First-principles data

Q: What does DD-RSH-CAM give for Se-site B (B_Se) in ordered Mg0.125Zn0.875Se (F-43m, #216) (ordered alloy, 16e Wyckoff site, 4-fold Zn coordination, average bond length 2.47 Å)?
A: The distance from the B atom to its nearest neighbour, Zn (charge -2) is 2.05 Å and the displacement of the B atom from the lattice site (charge -2) is 0.04 Å.